Simulation summary

MACE-MPA-0 (machine-learned potential) run on orthorhombic InGaPAs [I2₁2₁2₁, no. 24], neutral phosphorus on the gallium site, 32-atom cell, from the pure elements finished: formation energy E_f = 1.84 eV
DFT-PBEsol run on cubic Mg₃Ni₂₀B₆ [Fm-3m, no. 225], neutral interstitial nickel, 29-atom cell, from the pure elements finished: formation energy E_f = 2.20 eV
DFT-PBE run on monoclinic ordered PbS₀.₆Se₀.₄ [C2/m, no. 12], neutral lead vacancy (site 3 of 3), 30-atom cell, from the pure elements (remark: doubtful: it includes the strain energy of another functional's geometry) finished: formation energy E_f = 2.09 eV
SevenNet-0 (machine-learned potential) run on monoclinic GaAlO₃ [Cm, no. 8], neutral oxygen vacancy (next to 3 Al), 30-atom cell, from the pure elements finished: formation energy E_f = 7.10 eV